Simulation summary

Formula  Symmetry  Case  Theory  Remark  Result
Ce-doped MgZnO2 (Pmc2₁), 6.25% Ce_Zn, 1.3×10²¹ cm⁻³  -  chemically ordered alloy, periodic neutral impurities, r2SCAN lattice of the undoped host, spin-orbit coupling neglected  HSE06 on r²SCAN geometries  not checked against measurements  calculated band gap of the undoped host 3.844 eV
non-polar orthorhombic (Pbcn) HfO2 with Ba on 6.25% of the cation sites and compensating vacancies on 3.12% of the O sites  -  clamped to the polar phase's (111) plane at +2% biaxial strain, in its own lowest orientation, one quasi-random Hf30Ba2O62 cell  HSE06 on r²SCAN+rVV10 geometries  not checked against measurements  energy relative to the polar Pca21 film 22.1 meV per formula unit
the reaction Mo(CO)6* → Mo(CO)5* + CO* on Si-terminated Mo5Si3(110)  -  -  rev-vdW-DF2  this method puts whole depositions too far uphill; a ligand is bound by another atom than usual  reaction energy (each species adsorbed separately) -2.32 eV
second transition state in the aqueous cleavage of the Si-N bond of SiF2-NH in the ring SiF2NH(SiH2NH) (a cluster model of silicon nitride) by water  -  3 further explicit waters, in pure water, associative path; at this point: 3 H transfers  B3LYP-D4/C-PCM  -  Si-N distance (bond to the leaving group) 1.875 Å; magnitude of the imaginary frequency 260 cm-1
reaction AlH3(N(CH3)3)* → AlH2(N(CH3)3)* + H* on Ru(0001) precovered with 1.3 hfac per nm²  -  1.59 nm² cell, hfac: hexafluoroacetylacetonate  harmonic transition-state theory on r²SCAN+rVV10//rev-vdW-DF2  the same calculation in rev-vdW-DF2 missed its lab check on clean surfaces' barriers; may be too fast, as any rise to the separated fragments isn't counted  log10 of the reaction probability per collision from the gas (300 °C, if the layer doesn't block it) 0.0
Ta substituting for Si at the Σ5 (310)[001] symmetric tilt grain boundary in fluorite NiSi2  -  one solute atom per 0.92 nm²  RPBE  not checked against measurements; the solute relaxes over 1 Å off that site  segregation energy from its most stable form, off the lattice sites beside an empty Si site, in bulk NiSi2 (negative if bound) (most stable site) -1.11 eV
H2O2/HCl oxidation of the Ge-H bond in the germanium cluster model GeH2(GeH3)-H, in water  -  3 extra waters included explicitly, relative to the preassociated etchant at 1 M, single-step oxidation path  ωB97M-V/SMD//B3LYP-D4  this method missed its lab check; B3LYP-D4 and ωB97M-V disagree, so the saddle may be misplaced; probably too high, as this functional overestimates saddles with a long O-O bond; ωB97M-V's barriers for Ge and SiGe are far above those from measured etch rates  Gibbs energy barrier at 25 °C (largest rise from the reactants or any minimum reached first) 129.3 kJ/mol; log10 of the Eyring rate per bond in s⁻¹ (25 °C, 1 mol/L of preassociated etchant) -9.9
GaAs(110) with coadsorbed OH and H, one on each first-layer Ga and As atom, respectively  -  surface O atom (bonded to Ga, and to Zn of the adsorbate; 0.1 Å above the adsorbate-free surface's top heavy atom) beside the adsorbed product of the step O-H* + ZnEt2 → O-ZnEt* + C2H6, at a coverage of 0.74/nm²  r²SCAN ΔSCF on r²SCAN+rVV10 geometries  its lab check passed, but had no case like this; the surface is metastable, as it has a lower form; the product may have lower forms  core-level O 1s binding energy (from the vacuum level of the adsorbate-free surface, calibrated to one measured line) 533.79 eV
(10-10) surface of AlN with one OH group bonded to each outermost aluminum and one hydrogen atom to each outermost nitrogen  -  band of the umbrella of CH3 bonded to Si (3 modes per cell) at the reacting site after the step O-H* + SiMe3(NMe2) → O-SiMe3* + HNMe2, cell area 0.9 nm²  r²SCAN+rVV10  not checked against measurements; the product may have lower forms  infrared intensity (per cell, field normal to the surface) 21 km/mol
4H-SiC(0001), with one H on each top Si atom  -  etch step (*C)3Si• + CH3Cl(g) → (*C)3SiCl + CH3(g) (the dangling bond taking Cl from CH3Cl), 0.98 nm² cell  transition-state theory on r²SCAN+rVV10  this method missed its lab check on barriers; on the hexagonally stacked one of this polytype's two terraces; semilocal DFT tends to lower or remove radicals' barriers  log10 of the rate of crossing the barrier in s⁻¹ (from the gas at 1 Torr, per free site, 25 °C) 4.6; log10 of the rate of crossing the barrier in s⁻¹ (from the gas at 1 Torr, per free site, 250 °C) 4.1; log10 of the rate of crossing the barrier in s⁻¹ (from the gas at 1 Torr, per free site, 600 °C) 4.0; log10 of the rate constant of crossing the barrier in s⁻¹ (from the adsorbed state, 25 °C) 10.9; log10 of the rate constant of crossing the barrier in s⁻¹ (from the adsorbed state, 250 °C) 11.3
zirconium boride  P6/mmm  Be diffusing by the vacancy mechanism, substitutional on the Zr site, paired with V_Zr  DFT-r2SCAN  this method missed its lab check; may not be converged with the cell's size; an upper bound  activation energy of diffusion at a fixed vacancy concentration 4.29 eV
cyclo[CH2CH2CH2CHCH]* on Ir(100)  -  -  optB88-vdW//rev-vdW-DF2  the same calculation in rev-vdW-DF2 missed its lab check  adsorption energy (negative if bound) -1.79 eV; formation energy (against CH4(g) and H2(g)) 3.02 eV
an O vacancy near the interface of amorphous Al2O3 on ZnO(11-20)  -  2.1 Å into the amorphous Al2O3 from interface 1, at a site bonded to 3 Al  DFT-HSE06  one site in one model; one charge is only metastable; not converged with the cell's size; a lower structure may be missing; this method missed its lab check; includes rebonding  mass-weighted displacement ΔQ between the charge states (+2/0) 17.7 amu^½ Å
unsupported (110) slab of rutile TiO2 (space group P42/mnm) containing 6 cation layers  -  2×1 cell, bare, 1 Al on Ti sites and 1 F on O sites per 38 Å² cell, dopants in the outermost cation layer  LDA on r²SCAN+rVV10 geometries  the same calculation in r2SCAN+rVV10 missed its lab check  segregation energy from the film's middle (negative if favorable) -0.103 eV per Al
hafnium zirconate  Pc  C-Y pair (C_O–Y_Zr), chemically ordered alloy, most stable configuration at every charge state  DD-r²SCAN  the supercell may bias an open shell's anisotropy; not checked against measurements  slope of the formation energy with tensile biaxial strain in the (001) plane (charge +2, Fermi level at the valence band top) -215 meV/%; slope of the formation energy with tensile strain under uniaxial stress along [100] (charge +2, Fermi level at the valence band top) -66 meV/%
amorphous Si3N4 surface terminated with 4.3 NH2 and 4.3 NH per nm²  -  etch step (*N)2SiF2 + HF(g) + HF(g) → (*N)SiF3 + *NH + HF(g) (HF breaking the Si-N back bond, with a second HF as the proton's relay; once the site has reacted with 1 HF), at the silicon atom that originally has 1.59 and 1.60 Å Si-F bonds and 1.71 and 1.73 Å Si-N bonds, losing the 1.71 Å bond, 1.16 nm² per cell  transition-state theory on HSE06-D3(BJ)//r²SCAN+rVV10  r2SCAN+rVV10 missed its lab check on barriers; a higher saddle may lie on the way; a proton is already shared or passed in the adsorbed state; its edge-sharing tetrahedra may be unusually reactive; one patch of a glass that a learned potential made; one site of one small amorphous model; the surface is metastable, as it has a lower form  log10 of the rate constant of crossing the barrier in s⁻¹ (from the adsorbed state, 25 °C) -7.7; log10 of the rate constant of crossing the barrier in s⁻¹ (from the adsorbed state, 250 °C) 1.0; log10 of the rate constant of crossing the barrier in s⁻¹ (from the adsorbed state, 600 °C) 5.7
reaction Al(EtCp)(CH3)2* → Al(CH3)2* + (EtCp)* on Al-terminated NiAl(100)  -  -  harmonic transition-state theory on optB88-vdW//rev-vdW-DF2  the same calculation in rev-vdW-DF2 missed its lab check on barriers; no saddle, as the path falls straight to the products  log10 of the backward rate constant in s⁻¹ (300 °C, per site at unit coverages) 6.4; log10 of the reaction probability per collision from the gas (300 °C) 0.0
Si40O40N18C10H14 model of amorphous SiOCN with 11 at.% hydrogen  -  reaction Si-N + H2S → Si-SH + H-N of one molecule with one Si-N bond, at one 1.74 Å bond picked for a low transition state, with the attacked Si bonded to 1 O, 1 N and 2 C, and the leaving N to 1 H and 2 Si at angles of 113° and 121° to the bond, at the transition state  r²SCAN+rVV10  the glass is a bond-switching model; the attacked bond doesn't fully break  Bader charge of the attacked Si 2.93 e; Bader charge of the leaving N -1.81 e; Bader charge of the molecule's S -0.52 e; Bader charge of the transferred H 0.46 e
amorphous InGaO_x (In/Ga = 1/2)  -  In atom (neighbours O at 2.05, 2.11, 2.12, 2.19, 2.20 and 2.38 Å; nearest metal In at 3.07 Å), non-defective cell, melt-quench realization 4  LAK ΔSCF on r²SCAN geometries  not checked against measurements; a learned potential made the glass  core-level In 3d binding-energy shift (relative to its element's mean in the defect-free film) -0.40 eV
a Ga dangling bond (backed by two As and one O) with added Cl near the interface of Al2O3 on cation-terminated In0.5Ga0.5As(001)  -  0.3 Å into the In0.5Ga0.5As from interface 2, the lower cation-terminated (001) face of In0.5Ga0.5As against Al2O3  DFT-r2SCAN  one site in one model; the site was built around H, so may be tight; a lower structure may be missing; the passivant also bonds to other atoms; not checked against measurements  passivation reaction energy (negative if exothermic) exchanging atoms with Cl2 molecules (Fermi level at mid-gap of In0.5Ga0.5As) -1.99 eV; passivation reaction energy (negative if exothermic) from HCl, releasing 1/2 H2 (Fermi level at mid-gap of In0.5Ga0.5As) -1.02 eV
pristine W(100)  -  one impact of a neutral 25 eV He atom, 0 K slab, normal-incidence trajectory whose line lies 1.21 Å and 1.58 Å from two W atoms at the top  r²SCAN+rVV10 on r²SCAN geometries  not checked against measurements; the slab is thin for this impact; one trajectory, not a mean  lasting energy change (of the relaxed slab holding the He and whatever left it, at rest, over the untouched slab and the free projectile) 5.80 eV
elementary step SiH3N(CH3)2* → N(CH3)2* + SiH3* over the Si termination of Mo3Si(110) in the presence of preadsorbed chlorine (8.9 atoms/nm²)  -  surface cell area 1.35 nm²  r²SCAN+rVV10//rev-vdW-DF2  the same calculation in rev-vdW-DF2 missed its lab check on clean surfaces' barriers; the surface itself rearranges; the layer rearranges into a higher form than its reference, and a lower one may exist; it binds differently on the clean surface  energy of the transition state less that on the clean surface, both relative to the gas 3.51 eV
neutral Si–N hydrolysis of Si(NH2)3-NH2 (Si3N4 cluster model) in water  -  6 additional explicit water molecules, pure water, associative mechanism  r²SCAN-D4/SMD//B3LYP-D4  this method missed its lab check; the change with temperature is unreliable; ωB97M-V's Si-N barriers are far below those from measured etch rates  log10 of the Eyring rate per bond in s⁻¹ (80 °C, in pure water) 3.1; log10 of the Eyring rate per bond in s⁻¹ (160 °C, in pure water) 3.3
H_O in a-GaSnO (Ga:Sn = 1:1)  -  averaged over sites  HISS  a learned potential made the glass; not checked against measurements; some of its traps are shallow in r2SCAN, and may ionise in a larger cell; at some sites another trap is over 1 eV lower  transition level below conduction band (+1/-1) -0.22 eV; transition level below conduction band (+1/-1, after any downhill hop at each charge) -0.39 eV